Simulation summary

* TlZn$_4$Cu$_5$ (#123): PET-OMAD-S (machine-learned potential) minimum optical phonon frequency ω$_{min}$ at the Γ point (imaginary modes negative) 38.82 cm^-1
* CaCrMnP2 (I-4m2): PBEsol+DMFT computed band gap 0.00 eV
* TiLi$_2$MgS$_4$ (#121): DD-r2SCANH computed band gap 3.85 eV
* Ni$_2$Co$_3$IrTa$_2$ (#65): hybrid DFT (HSE06) computed band gap 0.00 eV
* La2As4O8BrCl (I4/mmm): DFT (PBEsol) (remark: doubtful: the gap is so narrow that the bands may be inverted) m$_h$* (harmonic average over directions) 0.959 m₀
* AuPt$_5$ (#123): EAM (force field) mean atomic volume 15.4 Å³/atom
* Ge$_2$SnS$_2$Te (#139): hybrid DFT (HSE06) (remark: doubtful: it includes the strain energy of another functional's geometry) formation energy from the elements -0.02 eV atom⁻¹
* Al$_2$Cu$_3$AgIr$_2$ (#160), biaxially strained by -2% in the (0001) plane: DFT (PBEsol) computed band gap 0.00 eV
* SnHgPb$_2$TeSe$_3$ (#6), at p = 6 GPa: hybrid DFT (HSE06) near-Fermi-level density of states (DOS, window half-width ≈ 0.2 eV) 0.104 states/eV per atom
* TiAlCuSe$_4$ (#82): DFT (PBEsol) isotropic shear modulus μ (Hill approximation) 15.49 GPa, VRH Young's modulus 40.57 GPa, second-order elastic constant C$_{11}$ 48.05 GPa, second-order elastic constant C$_{12}$ 22.27 GPa, second-order elastic constant C$_{13}$ 31.81 GPa
* Mn2Fe2Ni3 (R3m): PET-OMat-S (machine-learned potential) (remark: without LO-TO splitting) top zone-centre optical mode 296 cm^-1
* LiBSe$_2$ (#122): hybrid DFT (HSE06) CBM effective mass 0.39 m₀
* Ru$_6$Nb$_2$Ta$_3$Ni (#99): DFT (PBEsol) second-order elastic constant C$_{33}$ 263.4 GPa, second-order elastic constant C$_{44}$ 84.16 GPa, ν$_H$ 0.383, polycrystalline longitudinal sound velocity 5.122 km s⁻¹, polycrystalline transverse sound velocity 2.229 km s⁻¹, Debye temperature Θ$_D$ from the average sound velocity 304.2 K
* BiScBa$_2$N$_6$ (#123), +2.4% [110] uniaxial strain, lateral dimensions fixed: hybrid DFT (HSE06) near-Fermi-level density of states (DOS, window half-width ≈ 0.2 eV) 0.819 states/eV per atom, E$_{strain}$ 2.830 meV atom⁻¹, σ (uniaxial, tension positive) 2.547 GPa
* MoPbSe$_4$ (#2): DFT (r2SCAN) minimum optical phonon frequency ω$_{min}$ at the Γ point (imaginary modes negative) 29.94 cm^-1
* C$_5$H$_{13}$Cl$_3$N$_2$Zn (#4): rVV10 CBM effective mass 1.15 m₀